Calculated properties

ditantalum nitride in P-31m, No. 162, In solute, rich limits from the elemental reference phases or the onset of spontaneous vacancy formation, neglecting secondary compound phases
functional: r²SCAN
remark: this method missed its lab check
equilibrium activation energy Q for diffusion via Ta vacancies in the Ta-rich limit, measured from its lowest-energy site: 6.08 eV
equilibrium activation energy for diffusion by the Ta vacancy mechanism, relative to its most stable site (N-rich limit): 4.54 eV